First-principles data

compound; space group; case; functional; remark; result; experiment
Ni2GaO4; Fd-3m; -; r²SCAN; -; "pressure derivative of the highest zone-centre vibrational frequency 5.08 cm⁻¹ per GPa; Grüneisen constant of the highest-wavenumber vibration at the Brillouin zone centre 1.58; pressure derivative of the highest Raman-active phonon frequency 5.08 cm⁻¹ per GPa; γ_min for Γ-point modes with ω > 50 cm⁻¹ -0.72; bulk modulus B under hydrostatic conditions 214 GPa; frequency of the highest optical mode at q = 0 neglecting LO–TO splitting 689 cm^-1"; -
Ag2BaGeS4; I-42m, tetragonal; vacant silver site (Va_Ag); a hydrogen-like model (on r2SCAN's band mass); a hydrogen-like estimate; "EA − EV 0.07 eV; deepest defect transition level, from the nearer of the VBM and CBM 0.07 eV"; -
Nb4Ta3Ag8SbO24; I4/mmm, tetragonal; -; HSE06; -; "computed band-gap energy (incl. SOC) 2.81 eV; density 7.70 g/cm^3; energy above the convex hull of competing phases 51 meV per atom"; -
clinoenstatite (MgSiO3); -; -; HSE06; -; computed lowest direct bandgap 6.73 eV; MgSiO3 (enstatite, Pbca): band gap = 8.8 eV (300 K, normal-incidence specular reflectance)
PrTlS2; R-3m, rhombohedral; -; r²SCAN; -; "shear modulus G 25 GPa; Young's modulus (Y) 63 GPa"; -
AgOF; Immm, orthorhombic; -; r2SCAN+rVV10; -; cell volume per atom 13 Å3/atom; -
Pt3Lu7; P6_3mc, hexagonal; -; r²SCAN; -; cell volume per atom 25 Å3/atom; -
Sn2HgGd; P4/mmm, tetragonal; -; r²SCAN; -; "maximum local moment m_max 7.20 Bohr magnetons; magnetisation μ0M 0.00 T; abs((N_↑ − N_↓)/(N_↑ + N_↓)) at EF 0.00 %; energy of the lowest non-ferromagnetic order relative to the ferromagnetic state -39 meV per magnetic atom"; -
Ti3Ca2O8; C2/m, monoclinic; -; HSE06; -; computed Eg 4.5 eV; -
Ni4La2GeSb3; P-4m2, tetragonal; (103) face, no spin; r²SCAN; -; surface energy γ 1.1 J/m2; -
Mg3TeSe2; Cc; -; HSE06; -; "computed lowest direct bandgap 3.21 eV; computed band-gap energy (incl. SOC) 3.05 eV"; -
SnPt5Si; P4/mmm, tetragonal; -; r²SCAN; -; "shear modulus G 78 GPa; Young's modulus (Y) 208 GPa"; -
Ir3ZrMg2; Cmmm, orthorhombic; (132) face; r²SCAN; -; electron work function 4.3 eV; -
Zn2K3HF6; I4/mmm, tetragonal; -; HSE06; -; computed Eg 5.1 eV; -
InPd2Hf2; P4/mbm, tetragonal; (110) face; r²SCAN; -; surface energy γ 1.7 J/m2; -
VIn7Cu8Se8S8; C2, monoclinic; -; r2SCANh; -; computed Eg 1.2 eV; -